| formula | system | theory | remark | log10(k/s⁻¹) from the adsorbed state at 300 °C | log10(k/s⁻¹) from the adsorbed state at 400 °C |
|---|---|---|---|---|---|
| H-terminated Si(110) with one H per top-layer Si atom | reaction Si-H* + MoO2Cl2 → Si-MoO2Cl* + HCl (ligand exchange on a hydrogen-ended surface), A = 1.25 nm² per surface cell | transition-state theory on HSE06-D3(BJ)//r2SCAN+rVV10 | not checked against measurements | -1.9 | 0.2 |